{"formula": "BiPdMg₂", "sg": "P4/mmm", "xc": "r²SCAN", "colour CIELAB (L*)": 93, "colour CIELAB (a*)": -3, "colour CIELAB (b*)": 11, "colour CIELAB (C*)": 11}
{"formula": "austenitic GaFeNi₂", "xc": "r²SCAN", "colour CIELAB (L*)": 79, "colour CIELAB (a*)": -3, "colour CIELAB (b*)": -2, "colour CIELAB (C*)": 4}
{"formula": "AlPdTe₂", "sg": "R3m", "xc": "r2SCAN+rVV10", "colour CIELAB (L*)": 55, "colour CIELAB (a*)": 5, "colour CIELAB (b*)": -12, "colour CIELAB (C*)": 13}
{"formula": "Ga₄Ir₃Ca", "sg": "P4/mmm", "xc": "r²SCAN", "colour CIELAB (L*)": 80, "colour CIELAB (a*)": 1, "colour CIELAB (b*)": 1, "colour CIELAB (C*)": 1}